According to DFT-r2SCAN, an O atom (bonded to 2 In, 1 Ga and 1 Zn; to 2 In and 1 Ga without the defect; 3.50 Å from the defect) at interstitial H (charge -1; as a hydroxyl; nearest metals Ga at 2.5 Å, In at 2.7 Å, In at 2.9 Å, In at 2.9 Å and Zn at 3.0 Å) in glassy InGaZnO₄ (remark: not checked against measurements; a learned potential made the glass; it may ionize in a larger cell; metals trap two of the electrons, and in HSE06 such forms are almost never as stable as charge +1; includes a lasting rearrangement of the glass; without the cell's charged background, about 0.2 eV higher per unit of positive charge; with the core hole its sign may differ) has an initial-state O 1s binding energy relative to the average for oxygen in the defect-free film of -0.24 eV and an initial-state O 1s core-level binding energy shift relative to the same atom in the defect-free structure of 0.11 eV.